Formula & Symmetry & Functional & Remark & Formation energy [eV/atom] \\
\hline
CaIrFeGe$_2$ & I-4m2, no. 119 & SOGGA & doubtful: it includes the strain energy of another functional's geometry & -0.51 \\
KCdFCl$_2$ & P2$_1$/m, no. 11 & HSE06 & - & -1.89 \\